First-principles data

[PBEsol] SnGe2N4 (space group P21/m): Voigt–Reuss–Hill shear modulus = 54.47 GPa, E_VRH = 146.8 GPa, highest Γ-point phonon frequency of the simulation cell = 881.4 cm^-1, mixing energy relative to Sn3N4 and Ge3N4 in the P63/m structure = 34.87 meV atom⁻¹
[PET-MAD-S 1.6+D3(BJ) (machine-learned potential)] MgZn4S4Se (space group R3m): Voigt–Reuss–Hill shear modulus = 28.10 GPa, E_VRH = 74.39 GPa, elastic stiffness constant C11 = 111.4 GPa, elastic stiffness constant C12 = 52.91 GPa, elastic stiffness constant C13 = 43.60 GPa, elastic stiffness constant C33 = 130.7 GPa
[PET-OMat-S (machine-learned potential)] SrCaTi2O6 (space group Fm-3m): Voigt–Reuss–Hill shear modulus = 104.7 GPa, E_VRH = 260.7 GPa, Poisson's ratio (Voigt–Reuss–Hill average) = 0.245, isotropic aggregate V_P = 8.377 km s⁻¹, S-wave velocity of the polycrystalline material = 4.870 km s⁻¹, elastic-constant Debye temperature T_D = 702.4 K
[PET-MAD-S 1.6 (machine-learned potential)] CdZnAsI (space group R3m): Voigt–Reuss–Hill shear modulus = 12.21 GPa, E_VRH = 32.10 GPa, elastic stiffness constant C11 = 63.72 GPa, elastic stiffness constant C12 = 35.85 GPa, elastic stiffness constant C13 = 9.16 GPa, elastic stiffness constant C33 = 40.87 GPa
[PET-MAD-S 1.6 (machine-learned potential)] Ga2SbP (space group P-4m2): Voigt–Reuss–Hill shear modulus = 37.57 GPa, E_VRH = 93.46 GPa, mixing energy relative to GaSb and GaP in the F-43m structure = 78.87 meV atom⁻¹, Poisson's ratio (Voigt–Reuss–Hill average) = 0.244, isotropic aggregate V_P = 4.715 km s⁻¹, S-wave velocity of the polycrystalline material = 2.745 km s⁻¹
[PET-OMat-S (machine-learned potential)] Co3Ir (space group Pm-3m): Voigt–Reuss–Hill shear modulus = 103.7 GPa, E_VRH = 238.4 GPa, mixing energy relative to Ir and Co in the Fm-3m structure = 36.74 meV atom⁻¹, Poisson's ratio (Voigt–Reuss–Hill average) = 0.149, isotropic aggregate V_P = 4.410 km s⁻¹, S-wave velocity of the polycrystalline material = 2.831 km s⁻¹
[PET-OMAD-S (machine-learned potential)] W2MoS6O3 (space group Cmmm): Voigt–Reuss–Hill shear modulus = 62.03 GPa, E_VRH = 154.2 GPa, highest Γ-point phonon frequency of the simulation cell = 596.0 cm^-1, Poisson's ratio (Voigt–Reuss–Hill average) = 0.243, isotropic aggregate V_P = 6.495 km s⁻¹, S-wave velocity of the polycrystalline material = 3.786 km s⁻¹
[rigid-ion Morse (force field)] Zr3TiO8 (space group C222): Voigt–Reuss–Hill shear modulus = 69.75 GPa, E_VRH = 186.9 GPa, mixing energy relative to TiO2 and ZrO2 in the I41/amd structure = 21.00 meV atom⁻¹, Poisson's ratio (Voigt–Reuss–Hill average) = 0.340, isotropic aggregate V_P = 7.918 km s⁻¹, S-wave velocity of the polycrystalline material = 3.898 km s⁻¹
[LDA] YSc2AlN4 (space group R3m): Voigt–Reuss–Hill shear modulus = 141.7 GPa, E_VRH = 349.6 GPa, elastic stiffness constant C11 = 409.0 GPa, elastic stiffness constant C12 = 134.1 GPa, elastic stiffness constant C13 = 107.8 GPa, elastic stiffness constant C33 = 451.7 GPa
[PBE] Ba2SeS (space group P4/mmm): Voigt–Reuss–Hill shear modulus = 22.76 GPa, E_VRH = 57.12 GPa, mixing energy relative to BaS and BaSe in the Fm-3m structure = 12.47 meV atom⁻¹, Poisson's ratio (Voigt–Reuss–Hill average) = 0.255, isotropic aggregate V_P = 3.892 km s⁻¹, S-wave velocity of the polycrystalline material = 2.233 km s⁻¹
[MACE-MPA-0 (machine-learned potential)] Sn3SiO8 (space group P2): Voigt–Reuss–Hill shear modulus = 94.38 GPa, E_VRH = 244.8 GPa, highest Γ-point phonon frequency of the simulation cell = 735.4 cm^-1, mixing energy relative to SnO2 and SiO2 in the Pbcn structure = 55.50 meV atom⁻¹, Poisson's ratio (Voigt–Reuss–Hill average) = 0.297, isotropic aggregate V_P = 7.161 km s⁻¹
[PET-MAD-S 1.6 (machine-learned potential)] Ga2Al2Sb3As (space group Fmm2): Voigt–Reuss–Hill shear modulus = 30.64 GPa, E_VRH = 77.26 GPa, highest Γ-point phonon frequency of the simulation cell = 339.1 cm^-1, mixing energy relative to GaAlAs2 and GaAlSb2 in the P-4m2 structure = 14.58 meV atom⁻¹